{"compound": "Zr at the Σ13 (320)[001] symmetric tilt grain boundary in fcc Cu", "system": "one solute atom per 0.69 nm²", "method": "r2SCAN", "remark": "not checked against measurements", "free-surface segregation energy from a substitutional site in bulk Cu (negative if bound) (solute at its most stable site on either fracture surface) [eV]": -0.47}